Calculated properties

amorphous HfO<sub>2</sub> with 6.7 F/nm², top Hf atom (originally bonded to 5 F and 1 O) carrying 3 CH3 (the surface has 3 F fewer), simulation cell with a 1.19 nm² cross-section parallel to the surface by r²SCAN+rVV10 (remark: one patch of a glass that a learned potential made; the surface is metastable, as it has a lower form) -> Bader charge of the Hf atom 2.48 e, Q<sub>Bader</sub>(ligands, total) -1.64 e, outward relaxation of the Hf atom -0.03 angstrom, shortest Hf–surface bond length 1.98 angstrom, remaining back-bond count of the Hf atom to the surface 3
HfF<sub>4</sub>(100) with one added HfF<sub>4</sub> unit, added Hf atom (originally bonded to 6 F) carrying 1 py (py = pyridine), simulation cell with a 1.52 nm² cross-section parallel to the surface by r²SCAN+rVV10 -> Bader charge of the Hf atom 2.86 e, Q<sub>Bader</sub>(ligands, total) 0.19 e, outward relaxation of the Hf atom -0.04 angstrom, shortest Hf–surface bond length 1.97 angstrom, remaining back-bond count of the Hf atom to the surface 4
HfF<sub>4</sub>(100) with one added HfF<sub>4</sub> unit, added Hf atom (originally bonded to 6 F) carrying 1 TMEDA (TMEDA = tetramethylethylenediamine), simulation cell with a 1.52 nm² cross-section parallel to the surface by r²SCAN+rVV10 -> Bader charge of the Hf atom 2.83 e, Q<sub>Bader</sub>(ligands, total) 0.30 e, outward relaxation of the Hf atom 0.09 angstrom, shortest Hf–surface bond length 2.02 angstrom, remaining back-bond count of the Hf atom to the surface 4
zincblende InP (F-43m, no. 216), Hf substituting for In by r²SCAN+rVV10 -> hafnium Bader net charge at a total defect charge of +1 1.94 e